compound, symmetry, system, method, remark, electron effective mass m* [m₀]
Li₂CaGeSe₄, "I4̄2m, No. 121", -, mBEEF, doubtful: it relaxed to a cell whose proportions differ from the given one's by over 8%, 0.42
tetragonal YNbO4, I41/a, +1% biaxial strain in the (001) plane, PBEsol, -, 2.06
tin selenide (SnSe), "P2₁/m, No. 11", -3% axial strain in the [100] direction, HSE06, -, 0.21
chalcopyrite AgGaSe₂, -, -, HSE06, -, 0.12
C₁₃H₆F₄O₄Te, "P2₁2₁2₁, No. 19", -, vdW-DF3-opt1, -, 3.51
AsOFCl₂, "P2₁/c, No. 14", -, vdW-DF-C09, -, 1.28
MgCd₃SeTe₃, "P3m1, No. 156", -, HSE06, -, 0.14
C2H8ClNOGe, P-1, at 3 GPa, r2SCAN+D3(BJ), -, 1.16
Na₂Ta₂Se₃S, "P3m1, No. 156", ε_biax = +1% in the (0001) plane, r²SCAN, -, 0.54
CSe2, P42/mnm, at 1.5 GPa, MS2, -, 0.75
calcium cadmium oxide (Ca₂CdO₃), "P3̄m1, No. 164", -, PBEsol, -, 0.37
In2Al3P4Sb, Cm, -, PBEsol, -, 0.33
HfSn₃S₇Se, "R3m, No. 160", -, r²SCAN, -, 0.42
delafossite AgAlO₂, "R3̄m, No. 166", -1.5% axial strain in the [112̄0] direction, LDA, -, 0.51
C₅H₇N₁₁O₆, "P1̄, No. 2", at p = 2 GPa, rVV10, doubtful, 5.56
YCl3, Pmmn, -, r²SCAN, -, 0.99